Computed values

Calculations on trigonal ZrW2O8 (zirconium tungstate) [P-3m1, #164] with r²SCAN+D3(BJ) (remark: doubtful) yield a hole effective mass (harmonic mean over directions) of 3.393 m_0.
Calculations on S_Tl[0] in tetragonal Fe2TlS2 [I4/mmm, #139] (25-atom supercell, elemental reference states) with r²SCAN+SOC yield a formation energy E_f of 0.28 eV.
Calculations on Ta2P [I4/mcm] with GGA-PBEsol yield a near-Fermi-level density of states (DOS, window half-width ≈ 0.4 eV) of 0.620 states/eV per atom.
With HSE, we obtain for Co substituting for Cu in CaCu2SiS4 [I-42m] (1 in 8) a computed HOMO-LUMO gap of 2.058 eV, a net spin magnetic moment per cell of 2 μ_B and a maximum spin magnetic moment on a single atom of 1.853 μ_B.